Computed values

rSCAN run on monoclinic Ga1 Ge1 Na1 O6 Si1 (C2) (remark: doubtful: it includes the strain energy of another functional's geometry) finished: mixing enthalpy with respect to C2/c NaGaSi2O6 and C2/c NaGaGe2O6 = 4.133 meV per atom